DFT results

* dangling bond on a silicon atom with two Si and one O nearest neighbors, in the vicinity of the HfO2/Si(001) interface, 0.4 Å into the Si from interface 1, the upper (001) face of Si against HfO2, total charge +1, reaction: among the atoms of Si-H + H in a bond of the channel, a step that breaks Si-H, Si-O and Si-H and forms Si-Si, Si-H, O-H and Hf-O: HSE06 (remark: one path at one site in one model; a more direct path may be much lower; not checked against measurements) transition state (TS) energy with the noninteracting neutral dangling bond, H2 gas molecule and Si valence-band-edge hole as the reference 0.41 eV
* a Si dangling bond (backed by two Si and one O) near the interface of HfO2/SiO2 on Si(001), 0.6 Å into the Si from interface 1, the upper (001) face of Si against SiO2, total charge +1, reaction: Si-H + H in a bond of the channel → bare Si + H2: r²SCAN (remark: one path at one site in one model; the same calculation in HSE06 missed its lab check) transition state (TS) energy with the noninteracting neutral dangling bond, H2 gas molecule and Si valence-band-edge hole as the reference 0.62 eV, relative energy of the final state (zero = isolated neutral dangling bond + H2 gas + hole at EV of Si) -0.09 eV